Calculated properties

Compound, Symmetry, Method, Result
cubic ScRuRhIn, F-43m, r²SCAN, "electrons per atom (filled shells, In 5s) 1.1; band centre from the Fermi level (filled shells, In 5s) -6.16 eV; electrons per atom (filled shells, In 5p) 2.1; band centre from the Fermi level (filled shells, In 5p) -2.91 eV"
monoclinic KNa2Ag3Cl6, C2/m, r²SCAN+rVV10, "electrons per atom (filled shells, K 3p) 6.0; band centre from the valence band top (filled shells, K 3p) -12.28 eV; electrons per atom (filled shells, Ag 4d) 9.9; band centre from the valence band top (filled shells, Ag 4d) -1.67 eV; electrons per atom (filled shells, Cl 3p) 5.7; band centre from the valence band top (filled shells, Cl 3p) -2.67 eV"
La2RhGa7, P-4m2, r²SCAN, "electrons per atom (filled shells, Ga 4s) 1.0; band centre from the Fermi level (filled shells, Ga 4s) -6.98 eV; electrons per atom (filled shells, Ga 4p) 2.1; band centre from the Fermi level (filled shells, Ga 4p) -3.52 eV"
tetragonal RaMnI4, I41/amd, r²SCAN+U+rVV10, "electrons per atom (filled shells, Mn 3d) 5.3; band centre from the valence band top (filled shells, Mn 3d) -3.28 eV; electrons per atom (filled shells, I 5p) 5.7; band centre from the valence band top (filled shells, I 5p) -1.04 eV"
tetragonal Na2Bi5AuO11, P4/mbm, r²SCAN, "electrons per atom (filled shells, Bi 6s) 1.6; band centre from the valence band top (filled shells, Bi 6s) -8.94 eV; electrons per atom (filled shells, Bi 6p) 1.3; band centre from the valence band top (filled shells, Bi 6p) -4.00 eV; electrons per atom (filled shells, Au 5d) 8.8; band centre from the valence band top (filled shells, Au 5d) -4.60 eV"
NiGe, P63/mmc, r²SCAN, "electrons per atom (filled shells, Ni 3d) 8.8; band centre from the Fermi level (filled shells, Ni 3d) -2.42 eV; electrons per atom (filled shells, Ge 4s) 1.5; band centre from the Fermi level (filled shells, Ge 4s) -8.86 eV; electrons per atom (filled shells, Ge 4p) 2.8; band centre from the Fermi level (filled shells, Ge 4p) -3.71 eV"
orthorhombic CrFe14Ge, Cmmm, r²SCAN, "electrons per atom (filled shells, Cr 3d) 5.0; band centre from the Fermi level (filled shells, Cr 3d) -3.13 eV; electrons per atom (filled shells, Fe 3d) 6.8; band centre from the Fermi level (filled shells, Fe 3d) -2.54 eV; electrons per atom (filled shells, Ge 4s) 1.5; band centre from the Fermi level (filled shells, Ge 4s) -10.03 eV"
Ni2MnSe6, C2/m, r²SCAN+rVV10, "electrons per atom (filled shells, Ni 3d) 8.6; band centre from the Fermi level (filled shells, Ni 3d) -3.01 eV; electrons per atom (filled shells, Mn 3d) 5.3; band centre from the Fermi level (filled shells, Mn 3d) -3.58 eV; electrons per atom (filled shells, Se 4p) 4.4; band centre from the Fermi level (filled shells, Se 4p) -3.47 eV"
ScAuSi, P-6m2, r²SCAN, "electrons per atom (filled shells, Sc 3d) 2.0; band centre from the Fermi level (filled shells, Sc 3d) -3.07 eV; electrons per atom (filled shells, Au 5d) 9.5; band centre from the Fermi level (filled shells, Au 5d) -6.39 eV; electrons per atom (filled shells, Si 3p) 3.2; band centre from the Fermi level (filled shells, Si 3p) -4.23 eV"
CaNb2O4, Pbcm, r²SCAN, "electrons per atom (filled shells, Nb 4d) 3.3; band centre from the valence band top (filled shells, Nb 4d) -3.82 eV; electrons per atom (filled shells, O 2p) 5.0; band centre from the valence band top (filled shells, O 2p) -5.64 eV"
tetragonal SrGeP, P4/nmm, r²SCAN+rVV10, "electrons per atom (filled shells, Ge 4s) 1.6; band centre from the Fermi level (filled shells, Ge 4s) -8.19 eV; electrons per atom (filled shells, Ge 4p) 2.6; electrons per atom (filled shells, P 3p) 4.4; band centre from the Fermi level (filled shells, P 3p) -2.32 eV"
orthorhombic Ba4In6O13, Iba2, r²SCAN, "electrons per atom (filled shells, O 2p) 5.1; band centre from the valence band top (filled shells, O 2p) -2.37 eV"